Computed values

r²SCAN run on Rb3P6N11 (P4132), at 300 K finished: lattice thermal conductivity = 2.5 W/(m K), isotopically pure lattice thermal conductivity = 2.5 W/(m K), lattice thermal conductivity in 100 nm grains = 1.9 W/(m K), lattice thermal diffusivity = 1.5 mm²/s, isochoric heat capacity = 1.70 MJ/(m³ K), heat capacity weighted anharmonic linewidth percent of frequency = 0.90
r²SCAN run on triclinic AgGeF₆ (P1̄), at 300 kelvin finished: lattice thermal conductivity = 3.2 W/(m K), isotopically pure lattice thermal conductivity = 3.2 W/(m K), lattice thermal conductivity in 100 nm grains = 2.6 W/(m K), lattice thermal diffusivity = 1.2 mm²/s, isochoric heat capacity = 2.62 MJ/(m³ K), heat capacity weighted anharmonic linewidth percent of frequency = 3.7